DFT results

compound  system  theory  remark  energy of the 0/-1 transition level relative to the valence-band edge of GaN [eV]  energy of the 0/-2 transition level relative to the valence-band edge of GaN [eV]
an N dangling bond (backed by two Si) with S in place of the N near the interface of Si3N4 on the polar faces of GaN  2.5 Å into the amorphous Si3N4 from interface 2, the N face, (000-1), of GaN against Si3N4  HSE06  one site in one model; one charge is only metastable; this method missed its lab check  4.31  4.26